| compound | case | functional | remark | result |
|---|---|---|---|---|
| polar orthorhombic (Pca21) Hf0.5Zr0.5O2 with Ni on 9.38% of the cation sites and compensating vacancies on 4.69% of the O sites | stress-free, one quasi-random Zr15Hf14Ni3O61 cell, uniform polarization reversal with oxygen crossing the cation planes, through Pbcm | LDA | not checked against measurements | polarisation switching barrier 135.4 meV per formula unit; E_reversed − E_initial (dopants fixed in place) 38.1 meV per formula unit |
| wurtzite AlN with Zn on 25% of the cation sites and Zr on 25% of the cation sites | stress-free, one quasi-random Al24Zn12Zr12N48 cell, uniform polarization reversal through the layered hexagonal structure | r²SCAN | not checked against measurements | polarisation switching barrier 132.8 meV per formula unit; E_reversed − E_initial (dopants fixed in place) -4.4 meV per formula unit; ½ΔP on switching, c-axis component 108.7 μC cm⁻² |
| polar orthorhombic (Pca21) Hf0.5Zr0.5O2 with Ge on 6.25% of the cation sites | (001) film at 0% biaxial strain, one quasi-random Hf15Zr15Ge2O64 cell, uniform polarization reversal with oxygen crossing the cation planes, through Pbcm | HSE06 on r2SCAN+rVV10 geometries | not checked against measurements | polarisation switching barrier 203.3 meV per formula unit |
| wurtzite GaN doped with 16.7% Gd on the cation sites | (0001) film under +1% biaxial strain, one quasirandom Ga40Gd8N48 supercell, lowest of the unconstrained polarization-reversal paths found, 48 f.u. reversed | r2SCAN+rVV10 | not checked against measurements | polarisation switching barrier 86.2 meV per formula unit |
| wurtzite GaN doped with 8.33% Gd on the cation sites | biaxially strained (+1%) (0001) film, single Ga44Gd4N48 SQS, coherent polarization reversal through the layered hexagonal phase | r2SCAN+rVV10 | not checked against measurements | polarisation switching barrier 467.6 meV per formula unit; E_reversed − E_initial (dopants fixed in place) 0.5 meV per formula unit |
| polar orthorhombic (Pca21) ZrO2 with Ge on 6.25% of the cation sites | (001) film at -3% biaxial strain, one quasi-random Zr30Ge2O64 cell, uniform polarization reversal through the tetragonal structure | LDA | not checked against measurements | polarisation switching barrier 37.6 meV per formula unit; E_reversed − E_initial (dopants fixed in place) 9.7 meV per formula unit; ½ΔP on switching, c-axis component 58.2 μC cm⁻² |
| wurtzite Ga0.75Sc0.25N doped with 12.5% Y on the cation sites | zero pressure, single Ga30Sc12Y6N48 SQS realization, uniform (no nucleation or domain walls) switching through the layered hexagonal structure | r2SCAN+rVV10 | not checked against measurements | polarisation switching barrier 188.6 meV per formula unit; E_reversed − E_initial (dopants fixed in place) 4.2 meV per formula unit |
| magnesium-doped ZrO2 in the polar Pca2_1 phase, Mg on 3.12% of cation sites with compensating V_O on 1.56% of O sites | (001) film under -1% biaxial strain, one quasirandom Zr31MgO63 supercell, lowest of the unconstrained polarization-reversal paths found, 32 f.u. reversed | r2SCAN+rVV10 | not checked against measurements; the path passes a structure below both polar states | polarisation switching barrier 28.9 meV per formula unit |
| wurtzite AlN doped with 50% Ga on the cation sites | zero pressure, single Al24Ga24N48 SQS realization, uniform (no nucleation or domain walls) switching through the layered hexagonal structure | LDA | not checked against measurements | polarisation switching barrier 374.4 meV per formula unit; E_reversed − E_initial (dopants fixed in place) 0.0 meV per formula unit |
| w-GaN with 6.25% Ge and 2.08% compensating vacancies on the cation sublattice | unstressed, one Ga44Ge3N48 SQS, +P to −P along the lowest unconstrained path located, 48 f.u. switched | GGA-PBEsol | not checked against measurements | polarisation switching barrier 95.2 meV per formula unit |
| barium-doped ZrO2 in the polar Pca2_1 phase, Ba on 3.12% of cation sites with compensating V_O on 1.56% of O sites | 0% biaxially strained (111) film, disorder represented by a single Zr31BaO63 SQS, concerted polarization flip, polar and spacer layers exchanging roles | HSE06 on r2SCAN+rVV10 geometries | not checked against measurements | polarisation switching barrier 49.3 meV per formula unit |
| ZrO2, polar orthorhombic phase (Pca21) | film orientation (111), biaxial strain +1%, switching mode uniform, path via tetragonal | GGA-PBEsol | not checked against measurements | polarisation switching barrier 38.2 meV per formula unit; ½ΔP on switching, c-axis component 51.9 μC cm⁻² |
| wz-ZnO:Na,Sc with 4.17% Na and 4.17% Sc as percentages of all cation sites | unstressed, one Zn44Na2Sc2O48 SQS, +P to −P along the lowest unconstrained path located, 48 f.u. switched | LDA | not checked against measurements | polarisation switching barrier 61.9 meV per formula unit |
| wurtzite AlN doped with 8.33% Gd on the cation sites | unstressed, one Al44Gd4N48 SQS, +P to −P along the lowest unconstrained path located, 48 f.u. switched | r2SCAN+rVV10 | not checked against measurements | polarisation switching barrier 71.6 meV per formula unit |
| Pca21-phase HfO2 doped with 6.25% Y and 3.12% Ce (cation-site basis) and containing 1.56% compensating O vacancies (O-site basis) | unstressed, one Hf29Y2CeO63 SQS, +P to −P along the lowest unconstrained path located, 32 f.u. switched | HSE06 on r2SCAN+rVV10 geometries | not checked against measurements; the saddle is unconfirmed; may be too low | polarisation switching barrier 46.2 meV per formula unit |
| wurtzite AlN with Zn on 4.17% of the cation sites and V on 2.08% of the cation sites | stress-free, one quasi-random Al45Zn2VN48 cell, lowest unconstrained path found for polarization reversal in 48 formula units | GGA-PBEsol | not checked against measurements | polarisation switching barrier 88.2 meV per formula unit |
| polar orthorhombic (Pca21) Hf0.5Zr0.5O2 with Ca on 6.25% of the cation sites and compensating vacancies on 3.12% of the O sites | stress-free, one quasi-random Hf15Zr15Ca2O62 cell, uniform polarization reversal with the polar and spacer layers swapping roles | HSE06 on r2SCAN+rVV10 geometries | not checked against measurements | polarisation switching barrier 51.8 meV per formula unit |
| polar orthorhombic (Pca21) ZrO2 with Er on 6.25% of the cation sites and compensating vacancies on 1.56% of the O sites | stress-free, one quasi-random Zr30Er2O63 cell, uniform polarization reversal with the polar and spacer layers swapping roles | LDA | not checked against measurements | polarisation switching barrier 29.5 meV per formula unit; E_reversed − E_initial (dopants fixed in place) 16.5 meV per formula unit; ½ΔP on switching, c-axis component 50.2 μC cm⁻² |
| polar o-ZrO2 co-doped with cation-site Al (6.25%) and anion-site F (3.12%) | stress-free, single Zr30Al2O62F2 special quasirandom structure, collective polarization reversal through the nonpolar tetragonal intermediate | HSE06 on r2SCAN+rVV10 geometries | not checked against measurements | polarisation switching barrier 42.6 meV per formula unit |
| wz-AlN:Be,Si with 12.5% Be and 12.5% Si as percentages of all cation sites | unstressed, one Al36Be6Si6N48 SQS, +P to −P along the lowest unconstrained path located, 48 f.u. switched | r²SCAN | not checked against measurements | polarisation switching barrier 72.2 meV per formula unit |
| polar orthorhombic HfO2 with both Si substitution (3.12% of cation sites) and uncompensated O-site vacancies (1.56% of O sites) | unstressed, one Hf31SiO63 SQS, +P to −P along the lowest unconstrained path located, 32 f.u. switched | HSE06 on r2SCAN+rVV10 geometries | not checked against measurements; the saddle is unconfirmed; a path that begins at a vacancy wasn't tried | polarisation switching barrier 46.0 meV per formula unit |
| Ce-substituted Pca2₁ Hf0.5Zr0.5O2, 6.25% of cation sites | film orientation (111), biaxial strain +1%, one Hf15Zr15Ce2O64 SQS, switching path: uniform, via tetragonal | LDA | not checked against measurements | polarisation switching barrier 39.6 meV per formula unit; E_reversed − E_initial (dopants fixed in place) -0.7 meV per formula unit; ½ΔP on switching, c-axis component 51.5 μC cm⁻² |
| wurtzite GaN doped with 16.7% Yb on the cation sites | unstressed, one Ga40Yb8N48 SQS, +P to −P along the lowest unconstrained path located, 48 f.u. switched | r²SCAN | not checked against measurements | polarisation switching barrier 92.4 meV per formula unit |
| polar o-HfO2 co-doped with cation-site Sc (12.5%) and anion-site F (6.25%) | σ = 0, one Hf28Sc4O60F4 SQS supercell, coherent polarization reversal with polar/spacer layer exchange | r²SCAN | not checked against measurements; another path to the same state is lower | polarisation switching barrier 89.4 meV per formula unit |